Calculated properties

r²SCAN+rVV10 predicts that TaNS [#156] has a net magnetic moment of 0.00 μB/atom.

DFT (PBE) predicts that breithauptite (nickel antimonide) has a net magnetic moment of 0.00 μB/atom.

r²SCAN+rVV10 predicts that NiCrO3 [P21/c] has a net magnetic moment of 0.00 μB/atom.

r²SCAN+rVV10 gives YLa3Cs2Cl14 [#63] a net magnetic moment of 0.00 μB/atom.

DFT (r2SCAN) gives Heusler PbMnRh2 a net magnetic moment of 1.26 μB/atom. In the lab, it shows a saturation moment per atom of 1.03 μB (L2_1).

r²SCAN+rVV10 predicts that chromium oxybromide (CrOBr) [#59] (remark: the magnetic order is undecided) has a net magnetic moment of 1.00 μB/atom.

DFT (r2SCAN) predicts that RuNaAs [#129] has a net magnetic moment of 0.00 μB/atom.

DFT (r2SCAN) predicts that CoBe4S5 [#82] has a net magnetic moment of 0.00 μB/atom.

DFT (r2SCAN) gives La2SrO4 [#6] a net magnetic moment of 0.00 μB/atom.

r²SCAN+D4 predicts that tetragonal germanium arsenide has a net magnetic moment of 0.00 μB/atom.

hybrid DFT (HSE06) predicts that Bi2TlRbO4 [#5] has a net magnetic moment of 0.00 μB/atom.

DFT (r2SCAN) gives CrRbH2O [#5] a net magnetic moment of 0.00 μB/atom.